Computed values

Q: What does HISS give for C15 HfCr2?
A: The νH is 0.396, the longitudinal wave velocity of the polycrystalline aggregate is 5.160 km s⁻¹, the transverse sound velocity vt of the polycrystalline aggregate is 2.140 km s⁻¹ and the elastic Debye temperature θD is 296.9 K.

Q: What does SevenNet-0 (machine-learned potential) give for ZrTiPt2Si4 (C2/m) (2 + 2 superlattice) (remark: doubtful: it relaxed to a cell whose proportions differ from the given one's by over 8%)?
A: The formation energy per atom is -0.73 eV/atom.

Task: estimate the DFT (r2SCAN) result for LaPtCuZn2 (P4/nmm) (remark: doubtful).
Answer: lattice parameter c 10.86 Å

Task: estimate the DFT-PBEsol result for CsBaSb (P4/nmm).
Answer: bulk modulus B 13 GPa

Task: estimate the PET-MAD-S 1.6 (machine-learned potential) result for VMoGe4 (Cmmm) (m/n superlattice, m = 1, n = 1).
Answer: arithmetic mean of the Voigt and Reuss shear moduli 134.7 GPa, Young's modulus E in the Hill approximation 311.0 GPa, νH 0.154, longitudinal wave velocity of the polycrystalline aggregate 6.317 km s⁻¹, transverse sound velocity vt of the polycrystalline aggregate 4.038 km s⁻¹ and elastic Debye temperature θD 539.9 K

Q: What does PBEsol+DMFT give for CrO2 (R3m)?
A: The computed bandgap is 0.24 eV.

Q: What does DFT-PBEsol give for TaFe4Zn (F-43m)?
A: The bulk modulus B is 219 GPa.

Q: What does hybrid DFT (HSE06) give for CrIr3 (Pm-3m)?
A: The computed bandgap is 0.00 eV.

Task: estimate the LDA (VWN) result for ScNi4Au (F-43m).
Answer: average DOS within approximately ±0.4 eV of the Fermi level 1.158 states/eV per atom

Task: estimate the DFT-PBEsol result for ScInTeSe (Pc) (2 + 2 superlattice).
Answer: formation energy per atom -1.00 eV/atom

Task: estimate the DFT (LDA) result for Ti4InPb (C2/m) (m/n superlattice, m = 2, n = 2).
Answer: average DOS within approximately ±0.4 eV of the Fermi level 1.129 states/eV per atom

Task: estimate the HLE17 result for ZrO2 (P42/nmc) (remark: doubtful).
Answer: orientationally averaged effective hole mass (harmonic average) 1.454 m_0

Q: What does SOGGA give for VMoB3 (Amm2) (m/n superlattice, m = 1, n = 1)?
A: The average DOS within approximately ±0.4 eV of the Fermi level is 0.384 states/eV per atom.

Task: estimate the DFT-PBEsol result for Rb2SrCaP2 (P-4m2).
Answer: C33 38.51 GPa, C44 5.03 GPa, highest zone-center phonon frequency of the computed cell 231.1 cm^-1, νH 0.310, longitudinal wave velocity of the polycrystalline aggregate 3.500 km s⁻¹ and transverse sound velocity vt of the polycrystalline aggregate 1.837 km s⁻¹

Task: estimate the hybrid DFT (HSE06) result for AlGaTeSSe (Pc) (m/n superlattice, m = 2, n = 2).
Answer: volume per atom 28.9 Å3/atom

Task: estimate the DFT (r2SCAN) result for MoNi3 (P4/mmm) (remark: doubtful).
Answer: formation energy per atom 0.05 eV/atom

Q: What does DFT (LDA) give for In2SeSH2 (Pm) (m/n superlattice, m = 2, n = 2) (remark: doubtful: it relaxed to a cell whose proportions differ from the given one's by over 8%)?
A: The volume per atom is 21.4 Å3/atom.

Task: estimate the PET-OMAD-S (machine-learned potential) result for YGe2 (P6/mmm).
Answer: volume per atom 20.9 Å3/atom

Q: What does DFT-PBEsol give for NdReGe (P4/nmm)?
A: The total magnetic moment per atom is 1.14 μ_B/atom.

Q: What does DFT (LDA) give for Cu2AlB2 (Cmmm)?
A: The average DOS within approximately ±0.4 eV of the Fermi level is 0.289 states/eV per atom.

Task: estimate the RPA@r2SCAN result for TiCu2 (P6/mmm).
Answer: formation energy per atom -0.07 eV/atom

Q: What does PET-OMat-S (machine-learned potential) give for Mg2YSiGe (Cmme) (m/n superlattice, m = 2, n = 2)?
A: The bulk modulus B is 63 GPa.

Q: What does rev-vdW-DF2 give for Hf2ZrSnS7Te (Pm) (m/n superlattice, m = 2, n = 2)?
A: The volume per atom is 23.7 Å3/atom.

Q: What does hybrid DFT (HSE06) give for RhSbS (P213)?
A: The computed bandgap is 1.55 eV.